At the r2SCAN+rVV10 level, Co3 N1 Pt1 (Pm3̄m) (-1% (001) biaxial strain) shows a density of states within about 0.2 eV of the Fermi energy of 0.781 states/eV per atom, a DOS spin polarization near E_F of -80.51 % and a maximum site-projected spin moment of 1.791 μ_B.

According to DFT (PBEsol), L12 ZrPt₃ has a density of states within about 0.2 eV of the Fermi energy of 0.163 states/eV per atom, a mean carrier speed at the Fermi energy of 3.787 10⁵ m/s, a direction-averaged ω_p of 2.348 eV and a ρ × λ (directional average) of 57.98 10⁻¹⁶ Ω m².

At the DFT (PBEsol) level, GaGe5 (P-3m1) shows a density of states within about 0.2 eV of the Fermi energy of 0.460 states/eV per atom, a direction-averaged ω_p of 11.53 eV, an intraband plasma energy for polarisation parallel to the basal plane of 11.82 eV, a Drude plasma frequency for light polarized along c of 10.91 eV, a ρ × λ (directional average) of 5.482 10⁻¹⁶ Ω m² and an in-plane ρλ product of 5.134 10⁻¹⁶ Ω m².

According to r2SCAN-L, Ni1 P1 Sc2 (Amm2) has a density of states within about 0.2 eV of the Fermi energy of 0.636 states/eV per atom and a mean carrier speed at the Fermi energy of 2.579 10⁵ m/s.

At the DFT-LDA level, Ga4 Na1 (I4/mmm) shows a density of states within about 0.2 eV of the Fermi energy of 0.205 states/eV per atom.

At the DFT-LDA level, S4 Sn1 Zn3 (P4/mmm) shows a density of states within about 0.2 eV of the Fermi energy of 0.160 states/eV per atom.

According to r2SCAN+D3(BJ), ordered PtS₀.₅Se₁.₅ (Cm) has a density of states within about 0.2 eV of the Fermi energy of 0.056 states/eV per atom.

According to LDA (VWN), Co1 Ir1 Nb1 (P6₃/mmc) (uniaxial [112̄0] strain of +3.6%) has a density of states within about 0.2 eV of the Fermi energy of 0.814 states/eV per atom.

According to GW (G₀W₀@PBEsol), Co1 Rh3 (Pm3̄m) has a density of states within about 0.2 eV of the Fermi energy of 1.377 states/eV per atom and a DOS spin polarization near E_F of -13.35 %.

According to HSE06 hybrid DFT, Au2 Ge2 Sc1 Y1 (P3m1) (biaxially strained by +1.6% in the (0001) plane, cell otherwise fixed) (remark: doubtful: the average over energy may be far from the value at the Fermi level itself, and can even change the other way) has a density of states within about 0.2 eV of the Fermi energy of 0.176 states/eV per atom.

At the r2SCAN meta-GGA level, Pd3 Pt4 Si1 (I4/mmm) (strained +1.12% in shear between [110] and [001]) shows a density of states within about 0.2 eV of the Fermi energy of 0.959 states/eV per atom, a strain-induced change in total energy of 0.445 meV/atom and a shear stress of 0.879 GPa.

At the DFT-LDA level, Cu4 Mg1 Ti1 (F4̄3m) shows a density of states within about 0.2 eV of the Fermi energy of 0.588 states/eV per atom.

According to r2SCAN meta-GGA, Mo1 Ta4 (R3̄m) (uniaxial [112̄0] strain of +2.25%) has a density of states within about 0.2 eV of the Fermi energy of 1.032 states/eV per atom, a strain-induced change in total energy of 5.078 meV/atom and a longitudinal stress in uniaxial tension (+) or compression (−) of 4.217 GPa.

According to WC, HfTiLi2 (P4mm) has a density of states within about 0.2 eV of the Fermi energy of 0.798 states/eV per atom and a mean carrier speed at the Fermi energy of 2.651 10⁵ m/s.

According to DFT (PBEsol), Ga3B2As4Sb (Imm2) has a density of states within about 0.2 eV of the Fermi energy of 0.059 states/eV per atom, a Hill-averaged shear modulus G_H of 50.51 GPa, an isotropic Young's modulus in the Voigt–Reuss–Hill (VRH) scheme of 126.2 GPa, a ν_H of 0.250, an estimated Vickers hardness (empirical correlation) of 7.628 GPa and a longitudinal wave speed c_L in a polycrystal of 5.239 km s⁻¹.

According to LDA (VWN), ordered Hf₀.₇₅Zr₀.₂₅C (Pm3̄m) has a density of states within about 0.2 eV of the Fermi energy of 0.134 states/eV per atom.